Simulation summary

formula & space group & system & theory & hole eff. mass (directional harmonic avg.) [m_0] \\
\hline
TaNb$_{2}$VO$_{10}$ & P$\bar{4}$, tetragonal & (001) plane strained biaxially by -2.4% & PBE & 1.834 \\